Calculated properties

| crystal | system | functional | sum of net atomic Bader charges over the adsorbate [e] | work function change upon adsorption at one adsorbate per 1.35 nm² [eV] | largest harmonic frequency of the adsorbed species [cm-1] |
|---|---|---|---|---|---|
| Ru(Me-amd) adsorbed on Ru(10-15) | Me-amd: N,N'-dimethylacetamidinate | rev-vdW-DF2 | -0.22 | -1.04 | 3065 |